DFT results

PET-OMat-S (machine-learned potential) predicts that Ag$_{2}$PbMnCl$_{6}$ (R$\bar{3}$, rhombohedral) has a modulus of rigidity (Hill average) of 5.39 GPa, an E$_{Hill}$ of 15.28 GPa, a c$_{11}$ of 47.14 GPa, a c$_{12}$ of 28.20 GPa, a c$_{13}$ of 24.74 GPa and a c$_{33}$ of 33.49 GPa.
optB86b-vdW predicts that Ta4IrCo (P4/mcc) has a calculated band gap of 0.00 eV.
HSE03 predicts that the (010) surface of CsVCl6 (C2/m) (17.2 Å film) (remark: doubtful: it includes the strain energy of another functional's geometry) has a surface energy σ of 0.03 J/m².
DFT-r2SCAN gives HfWTi$_{2}$O$_{8}$(100) surface (Cmmm, orthorhombic) (9.9 Å thick film) a ⟨d$_{NN}$⟩ of 1.914 angstrom, an extent of the slab's atomic coordinates along the surface normal of 9.176 angstrom and a shortest interatomic distance of 1.750 angstrom.